DFT results

With GGA-PBEsol, we obtain for B2AsSb [No. 160] (uniaxial [0001] strain of -0.75%) a single-crystal elastic constant C13 of 42.78 GPa, a single-crystal elastic constant C33 of 295.0 GPa, a single-crystal elastic constant C44 of 93.94 GPa, a strain-induced change in total energy of 0.778 meV per atom, a stress along the uniaxial loading direction (positive for tension) of -2.115 GPa and a VRH Poisson's ratio of 0.172.

Calculations on TiNbC2 [P4/mmm] with GGA-PBEsol yield a single-crystal elastic constant C13 of 108.8 GPa, a single-crystal elastic constant C33 of 682.4 GPa, a single-crystal elastic constant C44 of 191.1 GPa, a VRH Poisson's ratio of 0.201, a polycrystalline longitudinal elastic wave velocity v_l of 9.516 km/s and a transverse wave speed c_T in a polycrystalline solid of 5.819 km/s.